compound  symmetry  method  remark  mixing energy relative to CaMg₂N₂ and CaMg₂As₂ in the P-3m1 structure [meV per atom]
CaMg₂AsN  C2/m, monoclinic  PBE  doubtful: the cell and its end members may not have kept one structure  130.2